DFT results

r2SCAN meta-GGA gives tetragonal Au2PdSr5 (space group I4/mcm, tetragonal) a density of states at the Fermi level with spin-orbit coupling of 0.63 per eV per atom.
r2SCAN meta-GGA predicts that Ni2ZrSn (space group Fm-3m) has a density of states at the Fermi level with spin-orbit coupling of 0.51 per eV per atom.
r2SCAN meta-GGA predicts that orthorhombic Ca3Fe2Sn7 (space group Cmmm, orthorhombic) has a density of states at the Fermi level with spin-orbit coupling of 0.52 per eV per atom.
r2SCAN meta-GGA predicts that Mg5Pt2Ag (space group Pbam) has a density of states at the Fermi level with spin-orbit coupling of 0.28 per eV per atom.
r2SCAN meta-GGA gives triclinic Ir5Ni2Ru2 (space group P-1, triclinic) a density of states at the Fermi level with spin-orbit coupling of 1.03 per eV per atom and a cohesive energy E_c including the spin-orbit interaction of 5.91 eV per atom.
r2SCAN meta-GGA gives tetragonal IrMgPdSc (space group P4mm, tetragonal) a density of states at the Fermi level with spin-orbit coupling of 0.20 per eV per atom.
r2SCAN meta-GGA predicts that tetragonal GaIr2Mg (space group P4/mmm, tetragonal) has a density of states at the Fermi level with spin-orbit coupling of 0.27 per eV per atom.
r2SCAN+U predicts that trigonal IrMnO6Pt (space group P-31c, trigonal) has a density of states at the Fermi level with spin-orbit coupling of 0.22 per eV per atom.